{"compound": "Sn3C2Ge", "space_group": "P3m1", "method": "DFT-PBE", "density [g/cm³]": 6.138, "mean distance to the nearest neighbour [Å]": 2.289, "lattice constant a [Å]": 3.802, "lattice constant c [Å]": 9.784, "mean distance from the Sn site to its first shell of neighbours [Å]": 2.275}
{"compound": "trigonal MgSi2", "space_group": "P-3m1", "method": "DFT-PBEsol", "remark": "without LO-TO splitting", "highest zone-center phonon [cm⁻¹]": 438}
{"compound": "IrCr2O6", "space_group": "P42/mnm", "method": "DFT-r2SCAN", "magnetic moment [μB per atom]": 0.34}
{"compound": "tetragonal V4Au5", "space_group": "I4/mmm", "method": "DFT-PBEsol", "volume [Å³ per atom]": 15.3}
{"compound": "tetragonal Sr2ZrHfO6", "space_group": "P4mm", "method": "r²SCAN+rVV10", "calculated band gap [eV]": 4.05}
{"compound": "TiVSi4", "space_group": "Amm2", "method": "PET-OMat-S (machine-learned potential)", "formation energy [eV per atom]": -0.43}
{"compound": "monoclinic Sc5In2N7", "space_group": "C2/m", "system": "-0.75% biaxial strain in the (001) plane", "method": "DFT-r2SCAN", "electron effective mass [electron masses]": 0.42}
{"compound": "tetragonal Ti5RhAl10", "space_group": "P4mm", "method": "DFT-PBEsol", "density of states within about 0.4 eV of the Fermi level [states/eV per atom]": 0.520}
{"compound": "trigonal Cu2InAlO4", "space_group": "P-3m1", "method": "DFT-PBE", "lowest optical phonon at the zone centre (negative if imaginary) [cm⁻¹]": 51.77}
{"compound": "germanium", "system": "ultrathin sheet", "method": "DFT-PBEsol", "density of states within about 0.2 eV of the Fermi level [states/eV per atom]": 0.136, "mean in-plane Young's modulus of the sheet [N/m]": 55.12}
{"compound": "orthorhombic In2GaAsSb2", "space_group": "Pmn21", "system": "+2.4% uniaxial strain along [100], other dimensions held", "method": "r²SCANh", "calculated band gap [eV]": 0.39}
{"compound": "In4S3Se3", "space_group": "R32", "method": "DFT-PBEsol", "remark": "doubtful: it includes the strain energy of another functional's geometry", "formation energy [eV per atom]": -0.51}
{"compound": "hexagonal NiIn2SnO6", "space_group": "P-6m2", "method": "DFT-PBEsol", "volume [Å³ per atom]": 12.3}
{"compound": "cubic CaLaTi2O6", "space_group": "Fm-3m", "method": "MACE-MPA-0 (machine-learned potential)", "remark": "without LO-TO splitting", "highest zone-center phonon [cm⁻¹]": 745}
{"compound": "trigonal Ga6Al2TeSe7", "space_group": "P3m1", "system": "+0.5% biaxial strain in the (10-10) plane", "method": "DFT (LDA)", "calculated band gap [eV]": 0.44}
{"compound": "monoclinic GeSiO4", "space_group": "P21", "system": "+1.5% uniaxial strain along [100], other dimensions held", "method": "DFT-r2SCAN", "energy relative to the unstrained cell [meV/atom]": 0.105, "uniaxial stress, positive in tension [GPa]": 0.761}